compound  symmetry  case  functional  result
Heusler NbCo2Al  Fm-3m, cubic  iron atom occupying a cobalt lattice site, 1 of 16 replaced  BEEF-vdW  density of electronic states g(E) within roughly 0.4 eV on either side of the Fermi level 0.427 states/eV per atom; electron spin polarization in an energy window around EF 53.36 %; total spin moment ms of the cell 15 μB; largest on-site spin moment 1.027 μB
ordered WGe0.5Si1.5  P2_1/m, monoclinic  neutral germanium vacancy defect, 24-atom supercell  r2SCAN  density of electronic states g(E) within roughly 0.4 eV on either side of the Fermi level 0.337 states/eV per atom
BaSi2  P6/mmm, hexagonal  europium atom occupying a barium lattice site, 1 of 12 replaced  r2SCAN  density of electronic states g(E) within roughly 0.4 eV on either side of the Fermi level 0.543 states/eV per atom; electron spin polarization in an energy window around EF 7.40 %; total spin moment ms of the cell 6.812 μB; largest on-site spin moment 6.913 μB
Zr2TaSe6  P-1  Sb substituting for Se (next to 2 Ta and 1 Zr), 1 in 24  rev-vdW-DF2  density of electronic states g(E) within roughly 0.4 eV on either side of the Fermi level 0.329 states/eV per atom
MgPt6Pd  Fm-3m  Li substituting for Mg, 1 in 4  vdW-DF3-opt1  density of electronic states g(E) within roughly 0.4 eV on either side of the Fermi level 1.007 states/eV per atom
ordered PdGa0.25Al0.75  R3, rhombohedral  neutral antisite palladium on the gallium sublattice, 32-atom supercell  WC  density of electronic states g(E) within roughly 0.4 eV on either side of the Fermi level 0.359 states/eV per atom
Ta6RhPt5  Immm  neutral Pt-on-Ta antisite (next to 6 Pt, 2 Rh and 4 Ta), 36-atom cell  r2SCAN  density of electronic states g(E) within roughly 0.4 eV on either side of the Fermi level 0.567 states/eV per atom
TiV2Ir  F-43m, cubic  neutral iridium vacancy defect, 32-atom supercell  PBEsol  density of electronic states g(E) within roughly 0.4 eV on either side of the Fermi level 1.060 states/eV per atom; electron spin polarization in an energy window around EF -2.39 %; total spin moment ms of the cell 1.386 μB; largest on-site spin moment 0.888 μB